When Sn2SeO5 (P-421c, tetragonal) is calculated with HSE06, the calculated smallest direct gap is 4.071 eV.
When FePtSi (P63/mmc, hexagonal) (lattice parameters set to FeNiSi values) is calculated with PBEsol, the calculated energy gap is 0.00 eV.
When ordered Mg0.5Zn0.5O (P3m1, trigonal) is calculated with MACE-MPA-0+D3(BJ) (machine-learned potential), the enthalpy of formation is -2.21 eV atom⁻¹.
When MgLa2SiO6 (R-3, rhombohedral) is calculated with rSCAN, the calculated smallest direct gap is 4.652 eV.
We ran r²SCAN on PtPdSi2 (Pmc21, orthorhombic) and found that its DOS within ~0.2 eV of E_F is 0.234 states/eV per atom.
We ran PBEsol+SOC on CrGaF6 (R-3, rhombohedral) (lattice parameters set to CrAlF6 values) and found that its maximum spin magnetic moment on a single atom is 2.790 μ_B and its magnitude of the largest atomic orbital magnetic moment is 0.040 μ_B.
We ran r²SCAN on MgAsP (C222, orthorhombic) (sheared by +0.75% between the [001] and [010] axes) and found that its median of the optical transition energies is 4.383 eV, its elastic strain energy is 0.123 meV per atom and its shear stress component is 0.227 GPa.
We ran MACE-MPA-0 (machine-learned potential) on Mg2CdSnSe4 (Pmm2, orthorhombic) (remark: without LO-TO splitting) and found that its highest-frequency Γ mode without LO–TO splitting is 213 cm⁻¹.